First-principles data

An O atom (in CO; bonded to C) of the adsorbed product of the step Ru(dmbd)(CO)3 → Ru(dmbd)(CO)2* + CO* (dmbd = 2,3-dimethylbutadiene) on 0.25 ML O(hcp)/Ru(0001)-(2×2) (coverage 0.99 × 10¹⁴ cm⁻²) was studied in r2SCAN+rVV10 (remark: the product may have lower forms), where its O–C bond length equals 1.15 Å and its vertical position with respect to the top non-H surface atom prior to adsorption equals 1.9 Å. Within r2SCAN+rVV10, an O atom (in C9H21O3Ti; bonded to C and Ti, and to Hf of the surface; one of 2 alike) of the adsorbed product of the step O-H* + Ti(OiPr)4 → O-Ti(OiPr)3* + iPrOH on OH-terminated m-HfO2(-111) (terminal OH: 2.3 nm⁻², bridging OH: 2.3 nm⁻²) (coverage 0.76 × 10¹⁴ cm⁻²) (remark: the product may have lower forms) is found to have an O–C bond length of 1.45 Å, an O–Ti bond length of 1.94 Å, an O–Hf(surf) bond length of 2.23 Å and a vertical position with respect to the top non-H surface atom prior to adsorption of 0.4 Å. Within r2SCAN+rVV10, an O atom (in CO2; bonded to C, and to Si of the surface) of reacted CO2 (inserted into a surface Si-O bond) on dehydrated amorphous SiO2 with strained, exposed Si sites and 1.4 free OH/nm² (coverage 0.69 × 10¹⁴ cm⁻²) (remark: one small patch, and a learned potential made the glass; the surface is metastable, as it has a lower form; other products may be lower) is found to have an O–C bond length of 1.34 Å, an O–Si(surf) bond length of 1.66 Å and a vertical position with respect to the top non-H surface atom prior to adsorption of -0.1 Å. Within r2SCAN+rVV10, an O atom (bonded to C; one of 3 alike) of intact adsorbed W(CO)6 on pristine Mo(110) (coverage 0.89 × 10¹⁴ cm⁻²) (remark: partly dissociated, with a bond stretched by over 18%) is found to have an O–C bond length of 1.14 Å and a vertical position with respect to the top non-H surface atom prior to adsorption of 4.3 Å. Within r2SCAN+rVV10, an O atom (bonded to C, and to Ru of the surface; one of 3 alike) of intact adsorbed tricarbonyl(1,3-cyclohexadiene)ruthenium on clean (110) surface of RuAl (coverage 1.00 × 10¹⁴ cm⁻²) is found to have an O–C bond length of 1.24 Å, an O–Ru(surf) bond length of 2.23 Å and a vertical position with respect to the top non-H surface atom prior to adsorption of 2.2 Å.